Computed values

NiSeSn (#29), 119Sn Mössbauer spectrum; r2SCAN; δ_IS (Sn, rel. to CaSnO₃ or SnO₂): 2.26 mm/s; quadrupole splitting ΔE_Q of Sn: -1.39 mm/s; electric field gradient V_zz at Sn: 16.5 ×10²¹ V/m²; Sn quadrupolar asymmetry parameter η_Q: 0.33
In₄Mg₇Sn (#164), 119Sn Mössbauer spectrum; r2SCAN; δ_IS (Sn, rel. to CaSnO₃ or SnO₂): 2.46 mm/s; quadrupole splitting ΔE_Q of Sn: 1.66 mm/s; electric field gradient V_zz at Sn: -20.0 ×10²¹ V/m²; Sn quadrupolar asymmetry parameter η_Q: 0.00
PSnTi₂ (#160), 119Sn Mössbauer spectrum; r2SCAN; δ_IS (Sn, rel. to CaSnO₃ or SnO₂): 2.06 mm/s; quadrupole splitting ΔE_Q of Sn: 2.05 mm/s; electric field gradient V_zz at Sn: -24.7 ×10²¹ V/m²; Sn quadrupolar asymmetry parameter η_Q: 0.00
BaCaSn (#129), 119Sn Mössbauer spectrum; r2SCAN; δ_IS (Sn, rel. to CaSnO₃ or SnO₂): 1.83 mm/s; quadrupole splitting ΔE_Q of Sn: -0.25 mm/s; electric field gradient V_zz at Sn: 3.07 ×10²¹ V/m²; Sn quadrupolar asymmetry parameter η_Q: 0.00
Cu₃S₄Sn (#215), 119Sn Mössbauer spectrum; r2SCAN; δ_IS (Sn, rel. to CaSnO₃ or SnO₂): 1.64 mm/s; quadrupole splitting ΔE_Q of Sn: 0.00 mm/s
Mg₂Nb₂O₈Sn (#15), 119Sn Mössbauer spectrum; r2SCAN; δ_IS (Sn, rel. to CaSnO₃ or SnO₂): 4.32 mm/s; quadrupole splitting ΔE_Q of Sn: 0.29 mm/s; electric field gradient V_zz at Sn: -3.36 ×10²¹ V/m²; Sn quadrupolar asymmetry parameter η_Q: 0.50
NSbSnY₄ (#63), 119Sn Mössbauer spectrum; r2SCAN+rVV10; δ_IS (Sn, rel. to CaSnO₃ or SnO₂): 1.70 mm/s; quadrupole splitting ΔE_Q of Sn: 0.34 mm/s; electric field gradient V_zz at Sn: -4.07 ×10²¹ V/m²; Sn quadrupolar asymmetry parameter η_Q: 0.08
SnTeZr (#129), 119Sn Mössbauer spectrum; r2SCAN; δ_IS (Sn, rel. to CaSnO₃ or SnO₂): 1.85 mm/s; quadrupole splitting ΔE_Q of Sn: 1.55 mm/s; electric field gradient V_zz at Sn: -18.7 ×10²¹ V/m²; Sn quadrupolar asymmetry parameter η_Q: 0.00
Li₄O₆PbSn (#5), 119Sn Mössbauer spectrum; r2SCAN; δ_IS (Sn, rel. to CaSnO₃ or SnO₂): 0.25 mm/s; quadrupole splitting ΔE_Q of Sn: -0.15 mm/s; electric field gradient V_zz at Sn: 1.62 ×10²¹ V/m²; Sn quadrupolar asymmetry parameter η_Q: 0.88
MgPd₃Sn₃ (#148), 119Sn Mössbauer spectrum; r2SCAN; δ_IS (Sn, rel. to CaSnO₃ or SnO₂): 1.85 mm/s; quadrupole splitting ΔE_Q of Sn: 1.26 mm/s; electric field gradient V_zz at Sn: -14.4 ×10²¹ V/m²; Sn quadrupolar asymmetry parameter η_Q: 0.55
KRbSSe₂Sn (#2), 119Sn Mössbauer spectrum; r2SCAN+rVV10; δ_IS (Sn, rel. to CaSnO₃ or SnO₂): 1.41 mm/s; quadrupole splitting ΔE_Q of Sn: -1.14 mm/s; electric field gradient V_zz at Sn: 12.1 ×10²¹ V/m²; Sn quadrupolar asymmetry parameter η_Q: 0.95
Ga₄PtSn₂Sr₂ (#139), 119Sn Mössbauer spectrum; r2SCAN; δ_IS (Sn, rel. to CaSnO₃ or SnO₂): 2.10 mm/s; quadrupole splitting ΔE_Q of Sn: -0.10 mm/s; electric field gradient V_zz at Sn: 1.15 ×10²¹ V/m²; Sn quadrupolar asymmetry parameter η_Q: 0.00
Ba₂CeS₆Sn (#14), 119Sn Mössbauer spectrum; r2SCAN+rVV10; δ_IS (Sn, rel. to CaSnO₃ or SnO₂): 1.03 mm/s; quadrupole splitting ΔE_Q of Sn: -0.11 mm/s; electric field gradient V_zz at Sn: 1.20 ×10²¹ V/m²; Sn quadrupolar asymmetry parameter η_Q: 0.68
Sc₅Sn₂ (#15), 119Sn Mössbauer spectrum; r2SCAN; δ_IS (Sn, rel. to CaSnO₃ or SnO₂): 1.76 mm/s; quadrupole splitting ΔE_Q of Sn: 0.78 mm/s; electric field gradient V_zz at Sn: -9.35 ×10²¹ V/m²; Sn quadrupolar asymmetry parameter η_Q: 0.18
F₇K₃Sn (#8), 119Sn Mössbauer spectrum; r2SCAN; δ_IS (Sn, rel. to CaSnO₃ or SnO₂): -0.32 mm/s; quadrupole splitting ΔE_Q of Sn: -0.23 mm/s; electric field gradient V_zz at Sn: 2.56 ×10²¹ V/m²; Sn quadrupolar asymmetry parameter η_Q: 0.74
Co₄SnZr (#216), 119Sn Mössbauer spectrum; r2SCAN; δ_IS (Sn, rel. to CaSnO₃ or SnO₂): 1.28 mm/s; quadrupole splitting ΔE_Q of Sn: 0.00 mm/s
PtSnSr (#62), 119Sn Mössbauer spectrum; r2SCAN; δ_IS (Sn, rel. to CaSnO₃ or SnO₂): 1.84 mm/s; quadrupole splitting ΔE_Q of Sn: -0.67 mm/s; electric field gradient V_zz at Sn: 7.21 ×10²¹ V/m²; Sn quadrupolar asymmetry parameter η_Q: 0.87
AlCrO₆Sn (#102), 119Sn Mössbauer spectrum; r2SCAN; δ_IS (Sn, rel. to CaSnO₃ or SnO₂): 0.13 mm/s; quadrupole splitting ΔE_Q of Sn: -0.47 mm/s; electric field gradient V_zz at Sn: 5.58 ×10²¹ V/m²; Sn quadrupolar asymmetry parameter η_Q: 0.21
La₂Si₂Sn (#127), 119Sn Mössbauer spectrum; r2SCAN; δ_IS (Sn, rel. to CaSnO₃ or SnO₂): 2.37 mm/s; quadrupole splitting ΔE_Q of Sn: 1.92 mm/s; electric field gradient V_zz at Sn: -23.1 ×10²¹ V/m²; Sn quadrupolar asymmetry parameter η_Q: 0.00
GaOSnY₄ (#63), 119Sn Mössbauer spectrum; r2SCAN; δ_IS (Sn, rel. to CaSnO₃ or SnO₂): 1.73 mm/s; quadrupole splitting ΔE_Q of Sn: -0.41 mm/s; electric field gradient V_zz at Sn: 4.41 ×10²¹ V/m²; Sn quadrupolar asymmetry parameter η_Q: 0.84
La2Pd4Zn3Sn (P-4m2), 119Sn Mössbauer spectrum; r2SCAN; δ_IS (Sn, rel. to CaSnO₃ or SnO₂): 1.75 mm/s; quadrupole splitting ΔE_Q of Sn: 0.42 mm/s; electric field gradient V_zz at Sn: -5.06 ×10²¹ V/m²; Sn quadrupolar asymmetry parameter η_Q: 0.00
RuScSn (#139), 119Sn Mössbauer spectrum; r2SCAN; δ_IS (Sn, rel. to CaSnO₃ or SnO₂): 1.75 mm/s; quadrupole splitting ΔE_Q of Sn: 0.12 mm/s; electric field gradient V_zz at Sn: -1.49 ×10²¹ V/m²; Sn quadrupolar asymmetry parameter η_Q: 0.00
O₈SnTe₃ (#206), 119Sn Mössbauer spectrum; r2SCAN; δ_IS (Sn, rel. to CaSnO₃ or SnO₂): -0.05 mm/s; quadrupole splitting ΔE_Q of Sn: 0.02 mm/s; electric field gradient V_zz at Sn: -0.194 ×10²¹ V/m²; Sn quadrupolar asymmetry parameter η_Q: 0.00
SnWO4 (P213), 119Sn Mössbauer spectrum; r2SCAN; δ_IS (Sn, rel. to CaSnO₃ or SnO₂): 3.53 mm/s; quadrupole splitting ΔE_Q of Sn: 1.75 mm/s; electric field gradient V_zz at Sn: -21.1 ×10²¹ V/m²; Sn quadrupolar asymmetry parameter η_Q: 0.00
Au₆PdSn (#187), 119Sn Mössbauer spectrum; r2SCAN; δ_IS (Sn, rel. to CaSnO₃ or SnO₂): 2.16 mm/s; quadrupole splitting ΔE_Q of Sn: -0.12 mm/s; electric field gradient V_zz at Sn: 1.47 ×10²¹ V/m²; Sn quadrupolar asymmetry parameter η_Q: 0.00
Ti5MnSn3 (P63/mcm), 119Sn Mössbauer spectrum; r2SCAN; δ_IS (Sn, rel. to CaSnO₃ or SnO₂): 1.72 mm/s; quadrupole splitting ΔE_Q of Sn: 1.15 mm/s; electric field gradient V_zz at Sn: -13.6 ×10²¹ V/m²
Cu2HgSnSe4 (Pmn21), 119Sn Mössbauer spectrum; r2SCAN+rVV10; δ_IS (Sn, rel. to CaSnO₃ or SnO₂): 1.88 mm/s; quadrupole splitting ΔE_Q of Sn: -0.10 mm/s; electric field gradient V_zz at Sn: 1.12 ×10²¹ V/m²; Sn quadrupolar asymmetry parameter η_Q: 0.54
Bi₄In₆Sn (#187), 119Sn Mössbauer spectrum; r2SCAN+rVV10; δ_IS (Sn, rel. to CaSnO₃ or SnO₂): 2.85 mm/s
LiSnTe₂Tl (#12), 119Sn Mössbauer spectrum; r2SCAN+rVV10; δ_IS (Sn, rel. to CaSnO₃ or SnO₂): 3.10 mm/s; quadrupole splitting ΔE_Q of Sn: 0.69 mm/s; electric field gradient V_zz at Sn: -8.19 ×10²¹ V/m²; Sn quadrupolar asymmetry parameter η_Q: 0.24
Cr2SnTe4 (Fd-3m), 119Sn Mössbauer spectrum; r2SCAN+rVV10; δ_IS (Sn, rel. to CaSnO₃ or SnO₂): 3.02 mm/s; quadrupole splitting ΔE_Q of Sn: 0.00 mm/s
Sn2Sb (I4/mmm), 119Sn Mössbauer spectrum; r2SCAN+rVV10; δ_IS (Sn, rel. to CaSnO₃ or SnO₂): 3.00 mm/s; quadrupole splitting ΔE_Q of Sn: 0.03 mm/s
MoSnTi₂ (#123), 119Sn Mössbauer spectrum; r2SCAN; δ_IS (Sn, rel. to CaSnO₃ or SnO₂): 1.49 mm/s; quadrupole splitting ΔE_Q of Sn: -0.32 mm/s; electric field gradient V_zz at Sn: 3.85 ×10²¹ V/m²; Sn quadrupolar asymmetry parameter η_Q: 0.00